First-principles data

According to r²SCAN, SbGaN2 (P-3m1, No. 164) (on the lattice of AlGaN2) has an elastic constant C33 of 745.5 GPa, an elastic constant C44 of 149.4 GPa, a Poisson's ratio (Hill average) of 0.390, a longitudinal speed of sound in a polycrystal of 8.792 km/s, a transverse speed of sound in a polycrystal of 3.733 km/s and an elastic Debye temperature of 608.0 K. At the r²SCAN level, Cu2InGaSe4 (I-4) shows an elastic constant C33 of 35.11 GPa, an elastic constant C44 of 4.85 GPa, a Poisson's ratio (Hill average) of 0.322, a longitudinal speed of sound in a polycrystal of 2.834 km/s, a transverse speed of sound in a polycrystal of 1.453 km/s and an elastic Debye temperature of 165.4 K. At the HSE06 level, Ga2PtNiN (P4/mmm, No. 123) (at 10 GPa) shows an elastic constant C33 of 465.5 GPa, an elastic constant C44 of 14.04 GPa and a Poisson's ratio (Hill average) of 0.428. At the PBEsol level, BaAlTe2F (P4/mmm, No. 123) (on the lattice of BaScTe2F) shows an elastic constant C33 of 62.43 GPa, an elastic constant C44 of 27.88 GPa, a Poisson's ratio (Hill average) of 0.223, a longitudinal speed of sound in a polycrystal of 3.658 km/s, a transverse speed of sound in a polycrystal of 2.183 km/s and an elastic Debye temperature of 238.6 K.